Calculated properties

| Compound | Symmetry | Functional | net magnetization [μB per atom] |
|---|---|---|---|
| sodium magnesium rhodium oxide Na2MgRh2O6 | C2/m, no. 12 | r²SCAN | 0.00 |
| potassium copper technetium bromide KCu2TcBr8 | P-1, no. 2 | r2SCAN+rVV10 | 0.00 |
| chromium molybdenum sulfide CrMo2S4 | C2/c, no. 15 | r²SCAN | 0.00 |
| Ti3MoRh intermetallic | Cmcm, no. 63 | r²SCAN | 0.00 |
| Sc5ZrIn4 intermetallic | Pmmm, no. 47 | r²SCAN | 0.14 |
| K2S6Sb2U | C2/m, no. 12 | r2SCAN+rVV10 | 0.00 |
| scandium tin arsenide Sc10Sn3As3 | P-62m, no. 189 | r²SCAN | 0.00 |
| cesium sodium technetium oxide Cs3NaTc2O8 | C2/m, no. 12 | r²SCAN | 0.00 |
| rubidium platinum rhodium sulfide Rb2PtRh2S4 | Fmmm, no. 69 | r²SCAN | 0.00 |
| NbNi7As2 | I4/mmm | r²SCAN | 0.10 |
| Ce3Pt3InSn2 | Amm2 | r²SCAN | 0.00 |
| Y7In intermetallic | Fm-3m, no. 225 | r²SCAN | 0.00 |
| C6H12MnO14P2 | P-1 | r2SCAN+U+rVV10 | 0.14 |
| Co2Ni9Pd intermetallic | P4/mmm, no. 123 | r²SCAN | 0.91 |
| rubidium potassium vanadium iodide Rb2KVI6 | R-3, no. 148 | r2SCAN+U+rVV10 | 0.20 |
| palladium vanadium sulfide PdVS2 | R-3m, no. 166 | r²SCAN | 0.00 |
| potassium silver iron bromide KAgFe2Br8 | P-3, no. 147 | r2SCAN+U+rVV10 | 0.00 |
| europium zinc arsenide Eu2Zn2As3 | C2/m, no. 12 | r²SCAN | 1.99 |
| Y6PtSn2 intermetallic | P-62m, no. 189 | r²SCAN | 0.35 |
| A15 AlV3 | - | r²SCAN | 0.00 |
| K2CrNpTe4 | P2/m | r2SCAN+rVV10 | 0.88 |
| strontium silver zinc fluoride SrAg2ZnF8 | P-1, no. 2 | r²SCAN | 0.00 |
| Cs3RhCl7 | P4/mbm | r2SCAN+rVV10 | 0.00 |
| sodium thallium manganese chloride Na2TlMnCl8 | P-1, no. 2 | r2SCAN+U+rVV10 | 0.33 |